Computed values

LAK on r2SCAN geometries gives a Zn atom (bonded to 4 O; 3.56 Å from the defect) at interstitial H (charge -1; as H on metal; nearest metals In at 1.8 Å, In at 1.9 Å, Zn at 2.9 Å, Zn at 3.0 Å and Zn at 3.2 Å) in amorphous InZnO_x (In/Zn = 1/1) (remark: such values missed their lab check; a learned potential made the glass; usually not the lowest form at this charge) a QCC C_Q for Zn-67 of 23.8 MHz.